DFT results

According to harmonic transition-state theory on rev-vdW-DF2, the reaction (CH3)2NNH2* → N(CH3)2* + NH2* on Mo(110) precovered with 10.7 CO per nm² (1.12 nm² cell) (remark: this method missed its lab check on clean surfaces' barriers; any barrier to entering the layer is left out; may be too fast, as any rise to the separated fragments isn't counted) has a log10 of the reaction probability per collision from the gas (300 °C, if the layer doesn't block it) of -4.0.

According to harmonic transition-state theory on RPBE//rev-vdW-DF2, the reaction Al(N(CH3)2)2(EtCp)* → Al(N(CH3)2)(EtCp)* + N(CH3)2* on Al/Ru-terminated RuAl(110) has a log10 of the reaction probability per collision from the gas (300 °C) of -9.8.

At the harmonic transition-state theory on r2SCAN+rVV10//rev-vdW-DF2 level, the surface reaction BH3* → BH2* + H* over Rh(111) in the presence of 1.9 adsorbed acac groups per nm² (1.57 nm² cell, acac: acetylacetonate) (remark: the same calculation in rev-vdW-DF2 missed its lab check on clean surfaces' barriers; any barrier to entering the layer is left out; the slab's lower magnetic state isn't used) shows a log10 of the reaction probability per collision from the gas (300 °C, if the layer doesn't block it) of 0.0.

At the harmonic transition-state theory on rev-vdW-DF2 level, Mo(C6H6)2(ads) → Mo(C6H6)(ads) + C6H6(ads) on Si-terminated MoSi2(112) (tetragonal phase) precovered with 19.4×10¹⁴ Mo atoms/cm² (lateral cell area: 1.65 nm²) (remark: this method missed its lab check on clean surfaces' barriers; the barrier may be far too high, as the path may not begin at the reactant's lowest pose; the surface itself rearranges; only an estimate, as no saddle converged; may be too fast, as any rise to the separated fragments isn't counted) shows a log10 of the reaction probability per collision from the gas (300 °C) of 0.0.

At the harmonic transition-state theory on rev-vdW-DF2 level, the reaction NH3* → NH2* + H* on Ru(10-15) precovered with 1.8 acac per nm² (1.69 nm² cell, acac: acetylacetonate) (remark: this method missed its lab check on clean surfaces' barriers; any barrier to entering the layer is left out) shows a log10 of the reaction probability per collision from the gas (300 °C, if the layer doesn't block it) of 0.0.

According to harmonic transition-state theory on r2SCAN+rVV10//rev-vdW-DF2, the reaction CH3CH(CH3)OH* → CH3C(CH3)OH* + H* on Ir(111) precovered with 7.8 Cl per nm² (1.03 nm² cell) (remark: the same calculation in rev-vdW-DF2 missed its lab check on clean surfaces' barriers; the barrier may be too high, as the path starts above the reactants' lowest state; the search may have missed a lower arrangement of the layer; the barrier may be too low, as DFT didn't follow the whole path; any barrier to entering the layer is left out; may be too fast, as any rise to the separated fragments isn't counted) has a log10 of the reaction probability per collision from the gas (300 °C, if the layer doesn't block it) of -4.6.

At the harmonic transition-state theory on optB88-vdW//rev-vdW-DF2 level, the reaction SiH3CH3* → SiH2CH3* + H* on Si-terminated NiSi2(111) precovered with 7.8 CO per nm² (1.15 nm² cell) (remark: the same calculation in rev-vdW-DF2 missed its lab check on clean surfaces' barriers; the layer has a lower arrangement that the search missed; the surface itself rearranges; the layer is metastable) shows a log10 of the reaction probability per collision from the gas (300 °C, if the layer doesn't block it) of -3.9.

At the harmonic transition-state theory on RPBE//rev-vdW-DF2 level, cleavage of Al(CH3)2Cl* into Al(CH3)2* and Cl* on IrAl(110) with Al/Ir termination and 7.8 preadsorbed Cl per nm² (lateral cell area: 1.02 nm²) (remark: the layer rearranges into a higher form than its reference, and a lower one may exist; no saddle was found on the path; may be too fast, as any rise to the separated fragments isn't counted) shows a log10 of the reaction probability per collision from the gas (300 °C, if the layer doesn't block it) of -40.8.

At the harmonic transition-state theory on optB88-vdW//rev-vdW-DF2 level, the surface reaction SiH2I2* → SiH2I* + I* on silicon-terminated Mo3Si(110) precovered with 3.7 N(CH3)2/nm² (lateral cell area: 1.35 nm²) (remark: the same calculation in rev-vdW-DF2 missed its lab check on clean surfaces' barriers; the layer rearranges into a higher form than its reference, and a lower one may exist; the search may have missed a lower arrangement of the layer; any barrier to entering the layer is left out) shows a log10 of the reaction probability per collision from the gas (300 °C, if the layer doesn't block it) of 0.0.

According to harmonic transition-state theory on RPBE//rev-vdW-DF2, SiH3CH3(ads) → CH3(ads) + SiH3(ads) on the Si-terminated (10-12) surface of TaSi2 at a CH3O precoverage of 7.9 nm⁻² (lateral cell area: 1.53 nm²) (remark: the layer has a lower arrangement that the search missed; the barrier may be too high, as the path starts above the reactants' lowest state; the surface itself rearranges; counts from the reactant's rearranged layer; the top may be too high, as its layer is in a higher form than the reactant's; the search may have missed a lower arrangement of the layer; may include a further rebuilding of the surface) has a log10 of the reaction probability per collision from the gas (300 °C, if the layer doesn't block it) of -50.4.

According to harmonic transition-state theory on RPBE//rev-vdW-DF2, the reaction Co(CH2CHCH2)(CO)3* → Co(CH2CHCH2)(CO)2* + CO* on Co/Si-terminated CoSi(100) precovered with 2.6 N(CH3)2 per nm² (1.56 nm² cell) (remark: may be too fast, as any rise to the separated fragments isn't counted) has a log10 of the reaction probability per collision from the gas (300 °C, if the layer doesn't block it) of -12.7.

According to harmonic transition-state theory on RPBE//rev-vdW-DF2, the reaction Ti(N(CH3)2)2Cl2* → Ti(N(CH3)2)Cl2* + N(CH3)2* on Al-terminated γ-TiAl(110) precovered with 7.3 Cl per nm² (1.37 nm² cell) (remark: the layer has a lower arrangement that the search missed; the surface itself rearranges; counts from the reactant's rearranged layer; the top may be too high, as its layer is in a higher form than the reactant's; the search may have missed a lower arrangement of the layer; may include a further rebuilding of the surface; the layer is metastable; any barrier to entering the layer is left out; may be too fast, as any rise to the separated fragments isn't counted) has a log10 of the reaction probability per collision from the gas (300 °C, if the layer doesn't block it) of -35.4.

According to harmonic transition-state theory on optB88-vdW//rev-vdW-DF2, Ti(CH3)Cl3* → Ti(CH3)Cl2* + Cl* on Si-terminated C54-TiSi2(111) with 5.9 I/nm² preadsorbed (lateral cell area: 1.36 nm²) (remark: the same calculation in rev-vdW-DF2 missed its lab check on clean surfaces' barriers; the layer has a lower arrangement that the search missed; any barrier to entering the layer is left out; may be too fast, as any rise to the separated fragments isn't counted) has a log10 of the reaction probability per collision from the gas (300 °C, if the layer doesn't block it) of -3.2.

At the harmonic transition-state theory on RPBE//rev-vdW-DF2 level, the reaction Co(iPr-amd)2* → Co(iPr-amd)* + iPr-amd* on Si-terminated CoSi2(111) precovered with 6.1 H per nm² (1.49 nm² cell, iPr-amd: N,N'-diisopropylacetamidinate) (remark: the barrier may be far too high, as the path may not begin at the reactant's lowest pose; a lower path may have been missed; any barrier to entering the layer is left out; may be too fast, as any rise to the separated fragments isn't counted; may be bound too weakly, as this method favours another spin) shows a log10 of the reaction probability per collision from the gas (300 °C, if the layer doesn't block it) of -33.9.